Crystal	Case	Method	Remark	Segregation energy ΔE_seg from a bulk Cu substitutional site (negative if bound) [eV]
Ti impurity at a Σ19 [1-10](331) symmetric tilt GB in fcc Cu	substituting on the most open Cu site, one solute atom per 1.11 nm²	DFT-r2SCAN	this method missed its lab check	-0.22